| formula | space group | method | result |
|---|---|---|---|
| CoLa8Ru2 | C2/m | DFT-r2SCAN | imaginary part of the interband dielectric function at 3 eV 13; imaginary part of the interband dielectric function at 5 eV 5.5 |
| MgYZn2 | P63/mmc | DFT-r2SCAN | imaginary part of the interband dielectric function at 0.5 eV 27; imaginary part of the interband dielectric function at 0.75 eV 22; imaginary part of the interband dielectric function at 1 eV 31; imaginary part of the interband dielectric function at 1.25 eV 34; imaginary part of the interband dielectric function at 1.5 eV 28; imaginary part of the interband dielectric function at 2 eV 22 |